First-principles data

With harmonic transition-state theory on r2SCAN+rVV10//rev-vdW-DF2, we obtain for the reaction N2O* → N2* + O* on Ru(0001) precovered with 2.9 CH2CHCH2 per nm² (1.02 nm² cell) (remark: the same calculation in rev-vdW-DF2 missed its lab check on clean surfaces' barriers) a log10 of the forward rate constant in s⁻¹ at 200 °C of 11.4, a log10 of the forward rate constant in s⁻¹ at 300 °C of 11.7, a log10 of the forward rate constant in s⁻¹ at 400 °C of 12.0, a log10 of the site-normalized backward rate constant in s⁻¹ at unit coverages, 300 °C of -12.1 and a log10 of the reactive sticking coefficient at 300 °C, neglecting site blocking by the layer of 0.0.